At the SCAN level, Cd3SbBr2Cl (space group No. 6) (remark: doubtful: it includes the strain energy of another functional's geometry) shows an E_mix (ref. Cd3SbBr3 and Cd3SbCl3, both Pm) of 0.256 meV atom⁻¹.